HSE06 predicts that the (11-20) surface of MgTi3O6 (R-3) (10.3 Å film) has an electron affinity of 3.3 eV.

HSE06 gives the ordered In₀.₆Ga₀.₄As₀.₂Sb₀.₈(100) surface (Imm2) (4.4 Å thick film) an electron affinity of 3.8 eV.